Hf1 N1 Sb1 Zr1 (#187); r2SCAN; heat of formation: -1.17 eV/atom
Na2 Sb1 Se4 Tl1 (#121); r2SCAN; heat of formation: -0.71 eV/atom
As1 B1 In1 P1 (#25); LDA; volume per atom: 18.2 Å³/atom
Hg3ZnSeTe3 (Cm); vdW-DF3-opt2; calculated bandgap energy: 0.00 eV
Ga5 N1 P4 (#44), lattice fixed to that of Al5NP4; B3LYP; calculated bandgap energy: 1.47 eV
Au1 Nb1 Ti1 (#129); optB86b-vdW; N(E) within ~0.2 eV of E_F: 0.931 states/eV per atom
ordered TaSi0.5Ge1.5 (#5); PBEsol (remark: without LO-TO splitting); highest-frequency Γ mode without LO–TO splitting: 345 cm-1
RbOsF6 (R-3m); r2SCAN+D3(BJ); m_e*: 5.22 mₑ